Within DFT (LDA), the Ga2AsP(010) surface in Cm (11.7 Å thin film) (remark: doubtful: it includes the strain energy of another functional's geometry) is found to have a surface energy per unit area of 0.8 J m⁻². The (001) surface of FeB in Pnma (7.9 Å film) was studied in DFT (LDA), where its surface energy per unit area equals 3.7 J m⁻².